Computed values

Calculations on the reaction Ru(cymene)(tmm)* → Ru(cyclo[C(CH(CH3)2)CHCHC(CH2)CHCH])(tmm)* + H* on Ru(0001) precovered with 3.8 NH per nm² (1.59 nm² cell, cymene: p-cymene, tmm: trimethylenemethane) with harmonic transition-state theory on rev-vdW-DF2 (remark: this method missed its lab check on clean surfaces' barriers; any barrier to entering the layer is left out; may be too fast, as any rise to the separated fragments isn't counted) yield a log10 of the reactive sticking probability at 300 °C, assuming no blocking by the layer of 0.0.